compound	symmetry	system	method	mean κ_lat at T = 300 K obtained by solving the phonon Boltzmann equation with r2SCAN force constants [W m⁻¹ K⁻¹]
gold aluminum oxide AuAlO2	No. 88	temperature: 300	Boltzmann equation in r2SCAN+rVV10	4.98
RbBe2CN3	C2	temperature: 300	Boltzmann equation in r2SCAN+rVV10	17.70